Simulation summary

Formula	Space group	Method	Remark	Threshold energy for direct absorption of 1 per micrometer [eV]	Calculated onset energy in excess of the band gap E_g [eV]	Threshold energy for direct absorption of 10 per micrometer [eV]	Coefficient of direct absorption for 589 nm light [per μm]	Ideal solar cell efficiency for a 0.5 μm thick absorber with direct absorption only [%]
NiGaIO6	P-31c, no. 163	r2SCAN shifted to the HSE06 gap	-	4.29	0.68	4.79	0.00	0.0
C20H15N3O	P-1	r2SCAN+rVV10 shifted to the HSE06 gap	-	3.80	0.05	4.16	0.00	0.3
Na2FeSnF6	P1, no. 1	r2SCAN+U shifted to the HSE06 gap	-	3.98	0.55	4.69	0.00	0.2
YAgMo2O8 (silver yttrium molybdate)	I-4m2, no. 119	r2SCAN shifted to the HSE06 gap	-	3.94	0.67	4.47	0.00	0.1
TlPbUCl6	P-31c	r2SCAN+U shifted to the HSE06 gap	-	2.91	0.12	3.46	0.00	5.4
RbBiMo2O8	P21/c	r2SCAN shifted to the HSE06 gap	-	4.06	0.00	4.08	0.00	0.0
NaLaMgH6	P3, no. 143	r2SCAN shifted to the HSE06 gap	-	4.47	0.35	4.52	0.00	0.0
RbSn2MoF8	P-1, no. 2	r2SCAN+U shifted to the HSE06 gap	-	4.20	0.49	4.87	0.00	0.0
Sr2MnSi2O7 melilite	-	r2SCAN+U shifted to the HSE06 gap	-	6.20	1.85	6.93	0.00	0.0
Li2CdNpF8	I-4, no. 82	r2SCAN shifted to the HSE06 gap	-	3.99	0.05	6.86	0.00	0.0
Ca(SH)Br	P63mc	r2SCAN+rVV10 shifted to the HSE06 gap	-	5.42	0.08	5.72	0.00	0.0
C26H18N6O12	P-1, no. 2	r2SCAN+rVV10 shifted to the HSE06 gap	-	3.24	0.28	3.39	0.00	3.2
Fr2SeBr4	I4/mmm, no. 139	r2SCAN+rVV10 shifted to the HSE06 gap	-	3.96	1.04	4.02	0.00	1.0
C4H12O3P2	C2/c, no. 15	r2SCAN+rVV10 shifted to the HSE06 gap	-	7.43	0.11	8.31	0.00	0.0
ordered Ba0.5Sr0.5HfO3	I-42m, no. 121	r2SCAN shifted to the HSE06 gap	-	5.66	0.16	6.15	0.00	0.0
Fr4Ca3Cl10	I4/mmm	r2SCAN+rVV10 shifted to the HSE06 gap	-	6.47	0.13	7.23	0.00	0.0
Sr3P3O10Cl	Pnma	r2SCAN shifted to the HSE06 gap	-	7.37	0.33	8.70	0.00	0.0
Cs2Sn2Ge2O7	P-3m1, no. 164	r2SCAN shifted to the HSE06 gap	-	4.12	0.43	4.17	0.00	0.0
MnGaBrCl4	C2/m, no. 12	r2SCAN+U+rVV10 shifted to the HSE06 gap	-	4.67	0.29	5.33	0.00	0.0
PbSmInBr6	P-31c, no. 163	r2SCAN+rVV10 shifted to the HSE06 gap	4f levels left out	3.83	0.11	3.94	0.00	0.2
KPH4	Cmcm	r2SCAN shifted to the HSE06 gap	-	3.45	0.31	4.56	0.00	1.3
FrRh(SO4)2	P-1	r2SCAN shifted to the HSE06 gap	-	3.81	0.21	3.92	0.00	0.2
Li2MgVF6	R3, no. 146	r2SCAN+U shifted to the HSE06 gap	-	7.74	3.42	9.95	0.00	0.0
tetragonal LaVO4	I41/amd	r2SCAN shifted to the HSE06 gap	-	4.86	0.28	5.21	0.00	0.0